First-principles data

| Compound | Symmetry | Case | Theory | Ionisation energy [eV] |
|---|---|---|---|---|
| Ca2AlMoO6 | P2_1/c | (10-1) face, terminated by 2 O, with O beneath, from the bulk band edges | r2SCAN+U | 4.96 |